Calculated properties

Crystal; Space group; System; Functional; Remark; Result; measured
InGaZnO4; No. 10; interstitial Fe, ordered cation arrangement, most stable configuration along its hopping path; HSE06; "the supercell may bias an open shell's anisotropy; not checked against measurements"; "lowest eigenvalue of the elastic dipole tensor in charge state +3, with the Fermi level at the VBM (positive for lattice expansion) 7.9 eV; middle principal elastic dipole moment at charge +3, Fermi level at VBM (sign convention: positive expands the crystal) 16.6 eV; largest principal value of the elastic dipole tensor in charge state +3 with the Fermi level at the VBM (positive for lattice expansion) 40.4 eV"; -
tetragonal SrTiO3; I4/mcm; Cu on Ti's site, charge -1, spin 1, about C1 symmetry, nucleus: Cu with 6 O at 1.97 to 2.00 Å, part of the defect and with the most spin; PBEsol on HSE06 geometries; "transition-metal guests' couplings missed their lab check; some of the distortion may be the host's own; the orbital term is left out, and may be large"; dipolar ⁶³Cu hyperfine coupling A_dip (A∥ = A_iso + 2A_dip) -1.26 MHz; -
VSi2; No. 180; (11-22) face, outer planes as cut: VSi2/VSi2/VSi/Si at depths of 0.0/0.3/1.5/1.6 Å; optB88-vdW//rev-vdW-DF2; not checked against measurements; vacuum work function 4.58 eV; VSi2 (P6222): work function 3.2 eV (298 K)
SiCl4 adsorbed on GaN(0001), with three Cl for every four top Ga atoms; -; coverage 0.95 per nm², intact; rev-vdW-DF2//r²SCAN+rVV10; "not checked against measurements; the slab has an unscreened polarization field; a bond of the surface opens"; E_ads (negative for stable adsorption) -0.31 eV; -
bare (110) face of tungsten; -; "HfI4 adsorbed on a full inhibitor layer of acetic acid (bound by AcOH → C2H3O2* + ½ H2; 7.4 per nm²), 1.48 nm² supercell"; rev-vdW-DF2//r²SCAN+rVV10; not checked against measurements; non-dissociative adsorption energy (negative if bound) -0.44 eV; -
an O vacancy with added 2 H near the interface of amorphous Al2O3 on amorphous InGa3Zn2O8; -; 4.9 Å into the amorphous InGa3Zn2O8 from interface 1; TASK; "one site in one model; the glass itself may hold the carrier; the passivant doesn't stay bonded at the defect; includes a wider rearrangement of the stack; an unsure charge correction; the same calculation in HSE06 missed its lab check"; thermodynamic charge-state transition energy (+3/+2) measured from the valence band top of amorphous InGa3Zn2O8 2.21 eV; -
atomic H adsorbed on bare TaC(100); -; coverage 0.78 per nm²; r²SCAN+rVV10; -; "surface deformation energy 0.37 eV; interaction energy between the deformed adsorbate and the deformed surface -2.85 eV; E_c^nl contribution to E_ads -0.01 eV; change in zero-point energy upon adsorption 0.17 eV; highest harmonic vibrational frequency of the adsorbate 1707 cm-1"; -
bare tetragonal W2N(001), of the β-Mo2N type; -; RuO4 adsorbed, 1.46 nm² supercell; transition-state theory on rev-vdW-DF2//r²SCAN+rVV10; "not checked against measurements; its electronic state is in doubt; the slab has a lower form"; "molecular desorption activation energy from the local Arrhenius slope at 250 °C 10.02 eV; decadic logarithm of the molecular desorption rate constant in s⁻¹ at 150 °C -101.0; decadic logarithm of the molecular desorption rate constant in s⁻¹ at 250 °C -78.2; decadic logarithm of the molecular desorption rate constant in s⁻¹ at 350 °C -62.7; decadic logarithm of the molecular desorption rate constant in s⁻¹ at 450 °C -51.5"; -